Calculated properties

## monoclinic Rb2MoO4, +2.25% axial strain in the [100] direction
DFT-PBEsol results
longest distance from Rb to its first shell of neighbours: 3.258 Å
mean transverse strain: -0.658 %

## RbNaLi2Cl6 (space group Pmm2)
DFT-PBEsol results
longest distance from Rb to its first shell of neighbours: 3.603 Å

## Rb2SrSnIBr5 (space group No. 47), under 2 GPa pressure
DFT-PBEsol results
longest distance from Rb to its first shell of neighbours: 4.207 Å
change in volume: -8.213 %

## ordered Rb0.5K0.5CuO2 (space group No. 38), -1.6% (001) biaxial strain
DFT-PBEsol results
longest distance from Rb to its first shell of neighbours: 2.849 Å
strain normal to the (001) plane: 1.243 %

## RbC8 (space group Fddd), +1.2% uniaxial strain along [010]
DFT-r2SCAN results
longest distance from Rb to its first shell of neighbours: 3.183 Å
mean transverse strain: -0.137 %

## RbYAl8 (space group No. 12), +1.5% (010) biaxial strain
DFT (LDA) results
longest distance from Rb to its first shell of neighbours: 4.339 Å
strain normal to the (010) plane: -1.282 %

## RbNaH2O2 (space group Pm), +2% biaxial strain in the (001) plane
DFT-PBE results
remark: doubtful
longest distance from Rb to its first shell of neighbours: 3.604 Å

## RbAlPBr (space group No. 9), +1% (100) biaxial strain
DFT-PBEsol results
longest distance from Rb to its first shell of neighbours: 3.861 Å
strain normal to the (100) plane: -0.931 %